Computed values

| compound | system | method | remark | initial-state O 1s binding-energy shift (relative to its element's mean in the defect-free film) [eV] | initial-state O 1s binding-energy shift (relative to the same atom without the defect) [eV] |
|---|---|---|---|---|---|
| low-density amorphous InGaZnO4 (5.53 g/cm³) | O atom (bonded to 1 In and 2 Ga; 3.99 Å from the defect) at an O vacancy (charge +2; the missing O was bonded to 2 In and 1 Ga; nearest metals In at 2.2 Å, Ga at 2.3 Å, In at 2.4 Å, In at 3.3 Å and Ga at 3.6 Å) | DFT-r2SCAN | not checked against measurements; a learned potential made the glass; without the cell's charged background, about 0.2 eV higher per unit of positive charge; with the core hole its sign may differ | 0.62 | -0.13 |